DFT results

formula	case	method	remark	q(EF = E_VBM), Si0.75Ge0.25 [e]	charge state with the lowest formation energy for EF at the CBM of Si0.75Ge0.25 [e]
interstitial H near the interface of HfO2/SiO2 on Si0.75Ge0.25(001) strained to Si	0.6 Å into the amorphous SiO2 from interface 4, the lower (001) face of Si0.75Ge0.25 against SiO2, bonded to 2 Si at charge +1, bonded to 1 Si at charge -1	HISS	one site in one model; shallow levels aren't counted; a lower state of another sort isn't counted; its depth differs with its charge	1	-1
near-interfacial germanium vacancy in a SiO2/Si0.75Ge0.25 heterostructure ((001) orientation, Si0.75Ge0.25 strained to match Si)	at a depth of 2.1 Å in the Si0.75Ge0.25 from interface 1, with 1 Ge + 3 Si as nearest neighbors	HISS	one site in one model; shallow levels aren't counted; the defect moves or rebonds away from this site; includes a wider rearrangement of the stack; a lower state of another sort isn't counted	0.00	-2